{"compound": "Sr2CuO2Br2", "space_group": "I4/mmm", "method": "r2SCAN+rVV10", "electron density-of-states effective mass [m₀]": 2.3, "300 K effective density of conduction-band states NC [cm^-3]": 9e+19, "ΔE to next CB (same spin) [eV]": 3.80, "hole eff. mass [m₀]": 0.59, "hole DOS mass mdh [m₀]": 2.3, "NV (300 K) [cm^-3]": 8.8e+19}
{"compound": "C16H18Cl2N4", "space_group": "P-1", "method": "r2SCAN+rVV10", "electron density-of-states effective mass [m₀]": 3.3, "300 K effective density of conduction-band states NC [cm^-3]": 1.5e+20, "energy separation between the two lowest conduction bands [eV]": 0.01, "hole eff. mass [m₀]": 16, "hole DOS mass mdh [m₀]": 14, "NV (300 K) [cm^-3]": 1.3e+21}
{"compound": "RbAl(SO4)2", "space_group": "P-3m1", "method": "r²SCAN", "electron density-of-states effective mass [m₀]": 0.52, "300 K effective density of conduction-band states NC [cm^-3]": 9.5e+18, "energy separation between the two lowest conduction bands [eV]": 1.38, "hole eff. mass [m₀]": 3.3, "hole DOS mass mdh [m₀]": 14, "NV (300 K) [cm^-3]": 1.3e+21}
{"compound": "K2CuBr2Cl2", "space_group": "Cmmm", "method": "r2SCAN+rVV10", "electron density-of-states effective mass [m₀]": 8.1, "300 K effective density of conduction-band states NC [cm^-3]": 5.8e+20, "ΔE to next CB (same spin) [eV]": 2.72, "hole eff. mass [m₀]": 2.5, "hole DOS mass mdh [m₀]": 6.6, "NV (300 K) [cm^-3]": 4.2e+20}